Calculated properties

Compound & Space group & System & Functional & E_surf [J/m2] \\
\hline
NaRhS2 & P-3m1 & (11-20) surface, 3.6 Å film & DFT (PBEsol) & 0.84 \\
monoclinic Ga2In3P4Sb & Cm & (010) slab, 6.2 Å thick film & DFT (PBEsol) & 0.71 \\